Computed values

| Crystal | Space group | Case | Method | Remark | Result | experiment |
|---|---|---|---|---|---|---|
| ordered NaCl0.5Br0.5(11-20) slab | R-3m | 11.9 Å thick film | HSE06@PBE | - | calculated energy band gap 5.3 eV | - |
| ordered Mg0.8Zn0.2S | C2/m | neutral missing sulfur atom (next to 5 Mg and 1 Zn), 30-site supercell, all Δμ = 0 relative to the elemental phases | PET-OMat-S (machine-learned potential) | - | formation energy E_f 3.1 eV | - |
| ordered Cs0.5Rb0.5H | P4/mmm | - | HSE06@PBE | - | calculated energy band gap 3.0 eV | - |
| Ti2Rh | I4/mcm | silver at the rhodium position, dopant: Ag, 12.5% | AM05 | - | average DOS within approximately ±0.4 eV of the Fermi level 1.528 states/eV per atom | - |
| Sc2VN3 | P-3m1 | - | PET-OMat-S (machine-learned potential) | without LO-TO splitting | highest-frequency Γ mode without LO–TO splitting 621 cm-1 | - |
| Hg2Zn3S4Se(11-20) slab | R3m | 5.9 Å thick film | DFT (PBEsol) | - | avg. NN distance rNN 2.322 Å; film thickness measured between the outermost atomic centers 4.538 Å; minimum nearest-neighbour distance 2.233 Å | - |
| α-cristobalite SiO2 | P41212 | (100) surface, 12.7 Å film | DFT (PBE) | - | ionisation energy 7.3 eV | SiO2 (amorphous): ionisation energy 9.4 eV |
| PdNi(100) slab | Pmmn | 5.4 Å thick film | vdW-DF-cx | - | net magnetic moment μ 0.6 μ_B/atom | - |
| KAgTe | P4/nmm | (100) surface, 11.8 Å film | PBE+D3(BJ) | - | electron affinity 2.6 eV | - |
| ordered Ta0.5Nb1.5Mo(11-20) slab | P-3m1 | 9.1 Å thick film | DFT (PBEsol) | - | electron work function 4.6 eV | - |
| ordered Zr0.5Ti0.5O2(100) slab | I-4m2 | 7.8 Å thick film | HSE06 hybrid DFT | - | ionisation energy 7.8 eV | - |
| GaPO4 | I-4 | neutral P vacancy, 30-atom cell | DFT (PBEsol) | - | average outward breathing displacement of the defect's nearest neighbours -0.207 Å; maximum change in position of a host atom 0.930 Å | - |
| Ga2NP(11-20) slab | P3m1 | 7.0 Å thick film | PET-MAD-S 1.6 (machine-learned potential) | - | E_surf 0.4 J m⁻² | - |
| ordered Ge0.5Si0.5O2(001) slab | P2/c | 4.7 Å thick film | RPBE | - | ionisation energy 7.7 eV | - |
| Bi2Sb4Te9 | P1 | neutral missing tellurium atom (site 1 of 9), 30-site supercell, all Δμ = 0 relative to the elemental phases | PBE+D3(BJ) | - | formation energy E_f 1.5 eV | - |
| ordered W0.5Mo0.5O2(010) slab | Cmmm | 7.0 Å thick film | DFT (PBE) | - | electron work function 5.6 eV | - |